1. LaNiGe (P63/mmc): MACE-MPA-0 (machine-learned potential) shear modulus (Hill average) 21.49 GPa, Young's modulus (Hill average) 58.77 GPa, elastic constant C11 111.0 GPa, elastic constant C12 79.34 GPa, elastic constant C13 49.38 GPa, elastic constant C33 96.64 GPa